Within HSE06, Ca2Ir2Ga intermetallic (space group Immm) is found to have a density of states within about 0.4 eV of the Fermi level of 0.292 states/eV per atom.
Ge-site Pt in alpha-cristobalite GeO2 (space group P41212) (1 in 8) was studied in HSE06, where its lattice constant a equals 5.077 Å, its lattice constant c equals 7.651 Å, its mean distance from the doped site to its 4 nearest neighbours equals 1.895 Å and its change in volume per atom equals 3.587 %.
Within PBEsol, the (110) surface of MgNbOsGa (space group F-43m) (6.6 Å film) is found to have a surface energy of 2.02 J/m2.
Within PBEsol, a neutral Y interstitial in BaYB12 (space group Fm-3m) (56-atom cell, from the pure elements) is found to have a formation energy of 3.58 eV.
Within LAK, VPt6Pd intermetallic (space group P4/mmm) is found to have a density of states within about 0.4 eV of the Fermi level of 1.009 states/eV per atom.
Within PBEsol, the gadolinium palladium silicide GdPd2Si (space group Pnma) is found to have a density of states within about 0.4 eV of the Fermi level of 0.502 states/eV per atom, a spin polarisation near the Fermi level of -11.93 % and a largest spin moment on one atom of 6.998 μB.
Within HSE06, Cs4AuBr3 (space group Cmmm) is found to have a calculated widest gap near the Fermi level of 3.897 eV and a calculated gap between filled and empty levels of 3.897 eV.
Hg6TeSSe4 (space group Cm) was studied in SOGGA, where its formation energy equals -0.16 eV/atom.
A (110) slab of HfZrAuAg intermetallic (space group P4mm) (12.2 Å film) was studied in LDA (remark: doubtful: it includes the strain energy of another functional's geometry), where its surface energy equals 1.77 J/m2.
Within r2SCAN, Au-site Cd in Au4Ag intermetallic (space group C2/m) (1 in 24) is found to have a density of states within about 0.4 eV of the Fermi level of 0.261 states/eV per atom.
a (110)-oriented Sc5As4Se surface (space group I4/m) (18.1 Å film) was studied in LDA, where its work function equals 4.03 eV.
Within PET-OMAD-S (machine-learned potential), Zn3SSeTe (space group Imm2) is found to have a bulk modulus of 60 GPa.
Mg substituting for Ti in Ti2MoCu (space group P4/mmm) (1 in 16) was studied in WC, where its density of states within about 0.4 eV of the Fermi level equals 0.955 states/eV per atom.
Li substituting for Ga in Ca3Ir2Ga (space group R-3c) (1 in 4) was studied in MS1, where its density of states within about 0.4 eV of the Fermi level equals 0.476 states/eV per atom.
A (11-20) slab of sodium cadmium arsenide Na4CdAs2 (space group R-3m) (10.2 Å film) was studied in HISS, where its calculated band gap equals 1.26 eV.
A (100) slab of IrNi4 intermetallic (space group I4/m) (8.4 Å film) was studied in LDA (remark: doubtful: it includes the strain energy of another functional's geometry), where its surface energy equals 3.50 J/m2.
Within HSE06, a neutral Si vacancy (site 1 of 2) in a sheet of SiAs2 (48-atom cell) is found to have an ionization potential of 5.23 eV.
Ta-site vanadium in tantalum palladium sulfide Ta2PdS6 (space group C2/m) (25% V) was studied in vdW-DF3-opt1, where its density of states within about 0.4 eV of the Fermi level equals 0.181 states/eV per atom.
A (010) slab of potassium sodium iodide K3Na2I5 (space group Immm) (10.3 Å film) was studied in SevenNet-l3i5 (machine-learned potential), where its surface energy equals 0.06 J/m2.
Within r²SCAN+rVV10, Mn2CoS3O3 (space group Cm) (remark: doubtful) is found to have a magnetic moment of 0.56 μB/atom.
L12 VRh3 was studied in AM05, where its density of states within about 0.4 eV of the Fermi level equals 0.765 states/eV per atom.
Within r²SCAN+SOC, a neutral Ta interstitial in Y3Zr3TaN8 (space group R-3m) (60-atom cell) is found to have a density of states within about 0.4 eV of the Fermi level of 0.202 states/eV per atom.
Sr2AgSn5 intermetallic (space group I4mm) was studied in r2SCAN, where its density of states within about 0.4 eV of the Fermi level equals 0.378 states/eV per atom.
Within PBEsol, the (010) surface of InGa2N2As (space group Imm2) (5.4 Å film) is found to have a density of states within about 0.2 eV of the Fermi level of 0.251 states/eV per atom.